At the r²SCAN+rVV10 level, tetragonal Cs4F10Mg3 in I4/mmm, no. 139 shows a magnetic moment of 0.00 μB/atom. According to r²SCAN, monoclinic Hf3MnN5Sc in Cm, no. 8 has a magnetic moment of 0.00 μB/atom. According to r²SCAN, rhombohedral MgO12Zr6 in R-3, no. 148 has a magnetic moment of 0.10 μB/atom. At the r²SCAN level, monoclinic Ge2MoO7 in Cm, no. 8 shows a magnetic moment of 0.00 μB/atom. According to GGA-PBEsol, α-quartz SiO2 in P3221 has a magnetic moment of 0.00 μB/atom. According to HSE, orthorhombic Cu2GeSe3 in Imm2 has a magnetic moment of 0.00 μB/atom. According to r²SCAN, orthorhombic AlB4V in Cmcm, no. 63 has a magnetic moment of 0.00 μB/atom. According to r²SCAN, Sc6Ni13Pt3Si7 in R3m has a magnetic moment of 0.00 μB/atom. At the r²SCAN level, rhombohedral AcGd6O14Sc7 in R-3, no. 148 shows a magnetic moment of 0.00 μB/atom. At the r²SCAN level, hexagonal Ir3KO6 in P63/m, no. 176 (remark: the magnetic order is undecided) shows a magnetic moment of 0.07 μB/atom. At the r²SCAN+U level, monoclinic Cs7Mo3O13 in P21/m, no. 11 (remark: the magnetic order is undecided) shows a magnetic moment of 0.04 μB/atom. According to r²SCAN, monoclinic Rb3S15Sc7Zr3 in Cm, no. 8 has a magnetic moment of 0.00 μB/atom. According to r²SCAN+D4, tetragonal Hf3Po2Ti in P4mm, no. 99 has a magnetic moment of 0.00 μB/atom. According to r²SCAN+rVV10, orthorhombic Cd31Se8TcTe24 in Cmm2, no. 35 has a magnetic moment of 0.00 μB/atom. At the r²SCAN level, trigonal Cu2SSb in P-3m1, no. 164 shows a magnetic moment of 0.00 μB/atom. According to r²SCAN, vacancy-ordered double perovskite Cs2TeCl6 in Fm-3m has a magnetic moment of 0.00 μB/atom.